Computed values

compound & space group & case & functional & remark & result \\
\hline
F-decorated O vacancy near the interface of amorphous Al$_2$O$_3$ on amorphous In$_3$GaZn$_2$O$_8$ & - & 0.4 angstroms inside the Al$_2$O$_3$ (amorphous) from interface 2 & HSE06 & one site in one model; includes a wider rearrangement of the stack; not checked against measurements & binding energy of F relative to a free F atom (positive if bound), charge state +1 before and after binding 6.34 eV \\
atomic Ti adsorbed on Si/Ti-terminated C54-TiSi2(131) (axes a < b < c) & - & - & r2SCAN+rVV10//rev-vdW-DF2 & the same calculation in rev-vdW-DF2 missed its lab check & ΔE$_{form}$ vs. Ti(s) 0.21 eV \\
wurtzite AlN with Sc on 8.33% of the cation sites & - & (0001) film at -1% biaxial strain, one quasi-random Al44Sc4N48 cell, single domain & r2SCAN+rVV10 & not checked against measurements & elastic stiffness coefficient c11 (Voigt notation) 395 GPa; elastic stiffness coefficient c12 (Voigt notation) 157 GPa; elastic stiffness coefficient c13 (Voigt notation) 120 GPa; elastic stiffness coefficient c33 (Voigt notation) 359 GPa; elastic stiffness coefficient c44 (Voigt notation) 111 GPa \\
Ag & Fm-3m & free-standing 0.62 nm thick (100) film, 3 atomic layers, 300 K, current along [011] & PBEsol + non-self-consistent spin-orbit coupling on rescaled r2SCAN geometries & not checked against measurements & ballistic electrical conductance per unit transverse length 7.62 G₀/nm; specific ballistic conductance G$_b$/A 0.971 ×10¹⁵ S/m²; ballistic G/A as a fraction of the bulk value 1.05; relative conductivity σ/σ$_{bulk}$ (constant-τ approximation, same τ for both) 0.950 \\
first intermediate in the aqueous cleavage of the Si-O bond of SiF3-OSi(OH)F2 (a cluster model of SiO2) by water & - & 3 further explicit waters, in pure water, associative path; at this point: adduct & ωB97M-V/SMD//B3LYP-D4 & - & Wiberg bond index of the Si–O bond to the leaving group 0.66; IAO charge on the central Si atom 2.06 e; leaving O atom charge (IAO) -1.03 e \\
amorphous Si3N4 with 4.3 NH2 and 4.3 NH per nm² & - & reaction Hf(NEtMe)4 → HfC12H32N4* (in which the surface's N-Si bond parts; Hf(NEtMe)4 = tetrakis(ethylmethylamido)hafnium), 2.33 nm² cell & r2SCAN+rVV10 & not checked against measurements; its edge-sharing tetrahedra may be unusually reactive; one patch of a glass that a learned potential made; other bonds change too; the slab has a lower form & reaction energy from the separated reactants to the adsorbed products, with the surface annealed -2.15 eV \\
HCl adsorbed on the amorphous InGaZnO$_4$ surface carrying 6.9 OH per square nanometre & - & coverage 0.86 per nm², reacted: split into Cl (on In) and H (on O), 1 Cl-H bond opened & RPBE-D3//r2SCAN+rVV10 & not checked against measurements; one small patch, and a learned potential made the glass; the surface is metastable, as it has a lower form; other products may be lower & reactive chemisorption energy, gas-phase reference (negative = exothermic) -1.37 eV \\
Ta & Im$\bar{3}$m, no. 229 & suspended (110)-oriented film, 0.7 nm in thickness,, 3 atomic layers thick, top surface covered by an ordered oxygen overlayer at 6.5 atoms nm⁻², T = 300 K, current ∥ [1$\bar{1}$$\bar{1}$] & PBEsol + non-self-consistent spin-orbit coupling on rescaled r2SCAN geometries & not checked against measurements & ballistic conductance per unit width at E − E$_F$ = -0.2 eV 7.55 G₀/nm; ballistic conductance per unit width at E − E$_F$ = -0.1 eV 8.02 G₀/nm; ballistic conductance per unit width at E − E$_F$ = +0.1 eV 8.01 G₀/nm; ballistic conductance per unit width at E − E$_F$ = +0.2 eV 8.34 G₀/nm \\
bare a-Al$_2$O$_3$ & - & surface O atom (bonded to 2 Al; 1.2 Å below the surface's top heavy atom; one of 4 alike) & r2SCAN ΔSCF on r2SCAN+rVV10 geometries & one small patch, and a learned potential made the glass & O 1s binding energy (referenced to the vacuum level, calibrated to one measured line) 535.84 eV; O 1s binding energy shift relative to the substrate peak -1.03 eV; initial-state part of BE(O 1s) − BE(substrate O 1s) -1.14 eV; final-state contribution to the O 1s core-level shift relative to the substrate peak 0.11 eV \\
a-In-Ga-O (cation ratio In:Ga = 1:1) & - & 12 non-hydroxyl O atoms (those within 4 Å of the defect) at interstitial H (charge -1; as a hydroxyl; nearest metals Ga at 2.5 Å, Ga at 2.5 Å, Ga at 2.5 Å, In at 2.5 Å and Ga at 3.1 Å) & r²SCAN & not checked against measurements; a learned potential made the glass; metals trap two of the electrons, and in HSE06 such forms are almost never as stable as charge +1; includes a lasting rearrangement of the glass; without the cell's charged background, about 0.2 eV higher per unit of positive charge & mean initial-state chemical shift in O 1s binding energy with respect to the same sites in the defect-free host -0.08 eV \\
an isolated pair of neutral Li and Ti atoms & - & lowest electronic state found & scalar-relativistic r2SCAN & - & highest occupied molecular orbital energy at a separation of 0.7 Å -4.71 eV; highest occupied molecular orbital energy at a separation of 0.8 Å -4.33 eV; highest occupied molecular orbital energy at a separation of 0.9 Å -4.12 eV; highest occupied molecular orbital energy at a separation of 1 Å -4.02 eV; highest occupied molecular orbital energy at a separation of 1.1 Å -3.65 eV; highest occupied molecular orbital energy at a separation of 1.2 Å -3.80 eV \\
reaction CO* → C* + O* on Rh(111) precovered with 4.0 CHC per nm² & - & A = 1.01 nm² & optB88-vdW//rev-vdW-DF2 & not checked against measurements; the surface itself rearranges; the layer rearranges into a lower form than its reference & surface reaction energy ΔE, each adsorbate in its own cell 1.73 eV \\